tetragonal Zr<sub>4</sub>Pd<sub>2</sub>BiSb<sub>5</sub> (zirconium palladium bismuth antimonide) in I-42m was studied in HSE06 (remark: doubtful: it includes the strain energy of another functional's geometry), where its formation energy equals -0.7 eV/atom.